Simulation summary

RbPbI3 [Pnma] was studied in B3LYP, where its theoretical E_gap equals 3.55 eV.